Simulation summary

| crystal | symmetry | case | method | result |
|---|---|---|---|---|
| InAlPAs | Cm | - | PBEsol | highest zone-centre vibration of the computed cell 414.0 cm⁻¹ |
| TlGaTeSe | Ima2 | - | SevenNet-l3i5 (machine-learned potential) | highest zone-centre vibration of the computed cell 233.4 cm⁻¹; energy of mixing from TlGaTe2 and TlGaSe2 in the I4/mcm structure 4.395 meV/atom |
| Zn2SO | P-4m2 | - | LDA | highest zone-centre vibration of the computed cell 457.2 cm⁻¹ |
| InY3As2Br6 | Fmmm | - | MACE-MPA-0 (machine-learned potential) | highest zone-centre vibration of the computed cell 207.6 cm⁻¹ |
| SnCaGeO5 | C2/c | - | rigid-ion Morse (force field) | highest zone-centre vibration of the computed cell 914.6 cm⁻¹ |
| CuPt-ordered Ga2PAs | R3m | - | r2SCAN+rVV10 | highest zone-centre vibration of the computed cell 380.8 cm⁻¹ |
| InAgCs2Cl4F2 | I4/mmm | - | PET-MAD-S 1.6 (machine-learned potential) | highest zone-centre vibration of the computed cell 459.1 cm⁻¹ |
| sodium tantalate (NaTaO3) | R3c | - | LDA | highest zone-centre vibration of the computed cell 957.5 cm⁻¹ |
| Bi3SbS6 | - | two-dimensional crystal | PET-MAD-S 1.6 (machine-learned potential) | highest zone-centre vibration of the computed cell 313.2 cm⁻¹; energy of mixing from Sb2S3 and Bi2S3 as such sheets 11.81 meV/atom |
| CuAu-I GaAlAs2 | - | - | GFN1-xTB (tight binding) | highest zone-centre vibration of the computed cell 328.4 cm⁻¹; energy of mixing from GaAs and AlAs in the F-43m structure -30.22 meV/atom |
| GeTiO3 | P4mm | - | PBE | highest zone-centre vibration of the computed cell 868.9 cm⁻¹ |
| Zn2SiGeP4 | I-4 | - | PBE | highest zone-centre vibration of the computed cell 454.4 cm⁻¹; energy of mixing from ZnGeP2 and ZnSiP2 in the I-42d structure 0.405 meV/atom; hole mass (harmonic mean over directions) 0.273 m_e; shear modulus (Hill average) 51.19 GPa; Young's modulus (Hill average) 126.3 GPa; Poisson's ratio (Hill average) 0.234 |
| Sn3Mg2Ge3O8 | Pm | - | SevenNet-l3i5 (machine-learned potential) | highest zone-centre vibration of the computed cell 564.0 cm⁻¹ |
| Ba4Te3Se | Pm-3m | - | MACE-MPA-0+D3(BJ) (machine-learned potential) | highest zone-centre vibration of the computed cell 110.0 cm⁻¹; energy of mixing from BaTe and BaSe in the Fm-3m structure 26.12 meV/atom |
| platinum diselenide (PtSe2) | - | two-dimensional crystal | PET-OMat-S (machine-learned potential) | highest zone-centre vibration of the computed cell 221.4 cm⁻¹ |
| GaInC3N6 | R3c | - | PBEsol | highest zone-centre vibration of the computed cell 2227 cm⁻¹; energy of mixing from Ga2C3N6 and In2C3N6 in the R-3c structure 6.496 meV/atom |
| Zn2STe | P3m1 | - | Stillinger-Weber (force field) | highest zone-centre vibration of the computed cell 419.0 cm⁻¹ |
| potassium lithium bismuth oxide KLiBi2O6 | R32 | - | MACE-MPA-0+D3(BJ) (machine-learned potential) | highest zone-centre vibration of the computed cell 673.8 cm⁻¹ |
| Ge2HfSi3N8 | Pm | - | PET-MAD-S 1.6+D3(BJ) (machine-learned potential) | highest zone-centre vibration of the computed cell 1092 cm⁻¹ |
| NbLaPb2S3O3 | Pmm2 | - | MACE-MPA-0 (machine-learned potential) | highest zone-centre vibration of the computed cell 865.9 cm⁻¹ |
| Hf2Nb3CN4 | Immm | - | SevenNet-0 (machine-learned potential) | highest zone-centre vibration of the computed cell 532.2 cm⁻¹ |
| ilmenite-type zinc metastannate | - | - | PBEsol | highest zone-centre vibration of the computed cell 605.7 cm⁻¹ |
| Mg2Ca2OF6 | Pmmn | - | SevenNet-0 (machine-learned potential) | highest zone-centre vibration of the computed cell 496.5 cm⁻¹ |
| rock-salt lead selenide | - | - | MACE-MPA-0 (machine-learned potential) | highest zone-centre vibration of the computed cell 79.80 cm⁻¹ |